Simulation summary

Crystal; Space group; Case; Theory; Remark; Result; observed
Sb2SSeTe; R3m; +0.75% biaxial strain in the (0001) plane; revPBE+D3(BJ); -; computed VBM–CBM gap 0.45 eV; -
Sn2SiGe3; P3m1; -; PBEsol; doubtful; DOS near E_F (about ±0.2 eV) 0.042 states/eV per atom; -
Sn5Si2C3; Cm; -; LAK; -; computed VBM–CBM gap 0.00 eV; -
CdS; P-6m2; -; PBE+D3+SOC; -; computed VBM–CBM gap 0.00 eV; CdS (phase not stated): band gap = 2.43 eV (298 K, direct, bulk value)